Calculations on wurtzite-stannite Cu2CdGeS4 in Pmn21, no. 31 with an optimally tuned hybrid (PBE-based, with a spin-orbit correction) yield an offset of the lowest direct gap above the band gap, calculated with the optimally tuned hybrid of 0.00 eV.